DFT results

Compound	System	Functional	Remark	Mean QTAIM charge of the cations in cation plane 1 from the surface at the positive end of the polarization [e]	Mean QTAIM charge of the cations in cation plane 2 from the surface at the positive end of the polarization [e]	Mean QTAIM charge of the cations in cation plane 3 from the surface at the positive end of the polarization [e]	Mean QTAIM charge of the cations in cation plane 4 from the surface at the positive end of the polarization [e]	Mean QTAIM charge of the cations in cation plane 5 from the surface at the positive end of the polarization [e]	Mean QTAIM charge of the cations in cation plane 6 from the surface at the positive end of the polarization [e]
freestanding (101)-oriented ZrO<sub>2</sub> thin film 8 cation layers thick, cut from the ferroelectric orthorhombic Pca2_1 phase	P ∥ c, 5 H<sub>2</sub>O(ads) per face, 37 Å² cell	r2SCAN+rVV10	not checked against measurements; it may have no barrier to the lower form; only metastable	2.71	2.68	2.69	2.68	2.69	2.68